First-principles data

non-crystalline InGaZnO₄ formed by cooling at 3 kelvin per picosecond, Ga atom (bonded to 5 O; 3.33 Å from the defect) at an O vacancy holding one H (charge +1; as H on metal; the missing O was bonded to 2 In, 1 Ga and 1 Zn; nearest metals Ga at 1.6 Å, Zn at 2.0 Å, In at 2.2 Å, In at 2.6 Å and Zn at 3.3 Å) by r2SCAN (remark: such values missed their lab check; a learned potential made the glass) => ⁷¹Ga quadrupolar coupling constant C_Q 12.3 MHz, EFG asymmetry parameter η 0.60